PBE0-D3(BJ)//ωB97X-D3(BJ) predicts that gaseous Ta(NtBu)(NEtMe)3 (name: (tert-butylimido)tris(ethylmethylamido)tantalum (TBTEMT)) (remark: not checked against measurements) has a vertical IE of 7.03 eV and an IE_ad of 6.70 eV.
ωB97M-V//ωB97X-D3(BJ) gives gaseous GeBr2 (name: dibromogermylene) a vertical IE of 9.89 eV.
r2SCAN-D4//ωB97X-D3(BJ) predicts that gaseous MoO(NMe2) (name: (dimethylamido)oxomolybdenum) (remark: not checked against measurements) has a vertical IE of 7.33 eV, an IE_ad of 7.26 eV, a vertical EA of 0.50 eV, an EA_adiab of 0.58 eV and a vertical detachment energy of the anion of 0.58 eV.
PBE0-D3(BJ)//ωB97X-D3(BJ) gives gaseous Ta(OMe) (name: methoxotantalum) (remark: not checked against measurements) a vertical IE of 6.41 eV, a vertical EA of 0.36 eV, an EA_adiab of 0.42 eV and a vertical detachment energy of the anion of 0.55 eV.
ωB97M-V//ωB97X-D3(BJ) gives gaseous CaI (name: calcium monoiodide) (remark: not checked against measurements) a vertical IE of 5.88 eV, an IE_ad of 5.90 eV and an EA_adiab of 1.38 eV.
CCSD(T)//ωB97X-D3(BJ) gives gaseous AlMe(OiPr) (name: isopropoxo(methyl)aluminium) (remark: not checked against measurements) a vertical IE of 7.19 eV, an IE_ad of 6.27 eV, a vertical EA of 0.90 eV, an EA_adiab of 1.22 eV and a vertical detachment energy of the anion of 1.47 eV.
ωB97M-V//ωB97X-D3(BJ) gives gaseous MoCp2Me2 (name: bis(cyclopentadienyl)dimethylmolybdenum) (remark: not checked against measurements) a vertical IE of 6.07 eV, an IE_ad of 5.84 eV and an EA_adiab of 0.15 eV.
CCSD(T)//ωB97X-D3(BJ) predicts that gaseous Zr(NH2)2 (name: diamidozirconium) (remark: not checked against measurements; a ground state's spin is unsure; not a one-electron transition, so may not be a spectrum's first strong band) has a vertical IE of 6.26 eV.